{"compound": "La₄AgN", "space_group": "Pmmn", "method": "r²SCAN", "resistivity times mean free path along worst axis [×10⁻¹⁶ Ω m²]": 30.3}
{"compound": "La₂ZnSi₃", "space_group": "Fmmm", "method": "r²SCAN", "electrons per atom (filled shells, Si 3p)": 3.0, "band centre from the Fermi level (filled shells, Si 3p) [eV]": -3.58}
{"compound": "Zr₂NbZn", "space_group": "P4/mmm", "method": "r²SCAN", "wavelength (dip in reflectance) [nm]": 620, "reflectance (dip in reflectance) [%]": 50}
{"compound": "LiMnIn₄S₈", "space_group": "Cm", "method": "r²SCAN", "nearest neighbours (Mn–S) [Å]": 2.38, "nearest neighbours (Li–S) [Å]": 2.40, "nearest neighbours (In–S) [Å]": 2.47}